r2SCAN run on triclinic SiO2 [P1, triclinic], N on the O site (site 6 of 8), 1 out of 16 finished: total magnetic moment per cell = 1 μ_B, highest spin magnetic moment among all atomic sites = 0.579 μ_B
PBE+D3(BJ) run on monoclinic Ga3AlPAs3 [Pm, monoclinic], neutral Ga-on-P antisite, calculated in a cell of 32 atoms (remark: doubtful) finished: total magnetic moment per cell = 0.293 μ_B, highest spin magnetic moment among all atomic sites = 0.099 μ_B
r2SCAN run on CdZn2O3 [P63mc], neutral Zn vacancy (site 1 of 2), 48-atom cell finished: total magnetic moment per cell = 2 μ_B, highest spin magnetic moment among all atomic sites = 0.394 μ_B
PBE run on monoclinic Ga3Al2As5 [Cm, monoclinic], neutral As vacancy (site 1 of 3), calculated in a cell of 30 atoms (remark: doubtful: the moment doesn't fit the electron count, so bands are partly filled on this k-mesh) finished: total magnetic moment per cell = 0.556 μ_B, highest spin magnetic moment among all atomic sites = 0.053 μ_B
PBEsol run on HfSnO4 [P-3m1], P substituting for O (next to 3 Sn), 1 in 16 finished: total magnetic moment per cell = 1 μ_B, highest spin magnetic moment among all atomic sites = 0.507 μ_B
PBE run on trigonal MgCdS2 [P3m1, trigonal], neutral Mg vacancy, calculated in a cell of 36 atoms finished: total magnetic moment per cell = 1.962 μ_B, highest spin magnetic moment among all atomic sites = 0.207 μ_B
r2SCAN run on trigonal AlBN2 [P3m1, trigonal], Si on the B site (site 1 of 4), doped with 8.33% silicon (remark: doubtful) finished: total magnetic moment per cell = 0.360 μ_B, highest spin magnetic moment among all atomic sites = 0.012 μ_B
mBJ run on monoclinic HfZr2TiO8 [Pm, monoclinic], neutral Zr vacancy (site 2 of 2), calculated in a cell of 24 atoms finished: total magnetic moment per cell = 4 μ_B, highest spin magnetic moment among all atomic sites = 0.757 μ_B
PBE+U run on orthorhombic Hf2ZrTiO8 [Pmm2, orthorhombic], N on the O site (site 2 of 6), 1 out of 16 finished: total magnetic moment per cell = 1 μ_B, highest spin magnetic moment among all atomic sites = 0.575 μ_B
rVV10 run on BP [R3m], C substituting for P, 1 in 25 (remark: doubtful) finished: total magnetic moment per cell = 0.500 μ_B, highest spin magnetic moment among all atomic sites = 0.015 μ_B
PBE run on chalcopyrite CuGaTe2, Co on the Cu site, doped at 1 in 8, biaxially strained by +1.6% in the (001) plane finished: total magnetic moment per cell = 2.074 μ_B, highest spin magnetic moment among all atomic sites = 1.652 μ_B
MS2 run on rhombohedral Ge2SiN4 [R3m, rhombohedral], C on the N site (site 4 of 4), doped with 12.5% carbon (remark: doubtful) finished: total magnetic moment per cell = 1 μ_B, highest spin magnetic moment among all atomic sites = 0.289 μ_B
PBE run on monoclinic Ta3VO10 [Pm, monoclinic], N on the O site (site 10 of 10), doped with 10% nitrogen finished: total magnetic moment per cell = 1 μ_B, highest spin magnetic moment among all atomic sites = 0.981 μ_B
optB88-vdW run on TiSiO4 [I-4], Al substituting for Si, 1 in 4 (remark: doubtful) finished: total magnetic moment per cell = 0.186 μ_B, highest spin magnetic moment among all atomic sites = 0.015 μ_B
PBE run on tetragonal LaBi2O4Br [P4/mmm, tetragonal], Sn on the Bi site, doped with 25% tin (remark: doubtful) finished: total magnetic moment per cell = 0.367 μ_B, highest spin magnetic moment among all atomic sites = 0.120 μ_B
PBE+D3 run on rhombohedral GaAl3O6 [R-3, rhombohedral], Pb on the Ga site, 1 out of 4 finished: total magnetic moment per cell = 0.943 μ_B, highest spin magnetic moment among all atomic sites = 0.242 μ_B
rSCAN run on rhombohedral Li2O [R-3m, rhombohedral], N on the O site, biaxial ε∥ = +2% on (111), 12.5% N finished: total magnetic moment per cell = 1 μ_B, highest spin magnetic moment among all atomic sites = 0.641 μ_B
r2SCAN+D3(BJ)-ATM run on monoclinic Sc2GaAlO6 [Cm, monoclinic], N on the O site (next to 1 Al, 1 Ga and 2 Sc), 1 out of 24 finished: total magnetic moment per cell = 1 μ_B, highest spin magnetic moment among all atomic sites = 0.547 μ_B
PBE run on GeSi5N8 [I-4], Al substituting for Si (site 2 of 2), 1 in 10 finished: total magnetic moment per cell = 0.999 μ_B, highest spin magnetic moment among all atomic sites = 0.063 μ_B
SCAN run on monoclinic Sn2HfGeN4 [Cm, monoclinic], vanadium on the Ge site, 1 out of 4 finished: total magnetic moment per cell = 1 μ_B, highest spin magnetic moment among all atomic sites = 0.872 μ_B
PBEsol run on MgZn5S4Te2 [P3m1], N substituting for S (site 1 of 4), 25% N (remark: doubtful: the moment doesn't fit the electron count, so bands are partly filled on this k-mesh) finished: total magnetic moment per cell = 0.642 μ_B, highest spin magnetic moment among all atomic sites = 0.214 μ_B
PBEsol run on ScInGaN3 [Imm2], neutral Sc vacancy, under -2.4% of biaxial strain in the (001) plane ({001} on the underlying tetragonal axes), 30-atom cell finished: total magnetic moment per cell = 3.001 μ_B, highest spin magnetic moment among all atomic sites = 0.475 μ_B
PBE+D3(BJ) run on hexagonal W2S3Se [P-6m2, hexagonal], Cl on the Se site, doped with 25% chlorine (remark: doubtful) finished: total magnetic moment per cell = 0.188 μ_B, highest spin magnetic moment among all atomic sites = 0.129 μ_B
PBEsol run on trigonal Ge2As2Te5 [P-3m1, trigonal], B on the Ge site, 1 out of 8 (remark: doubtful: the moment doesn't fit the electron count, so bands are partly filled on this k-mesh) finished: total magnetic moment per cell = 0.560 μ_B, highest spin magnetic moment among all atomic sites = 0.032 μ_B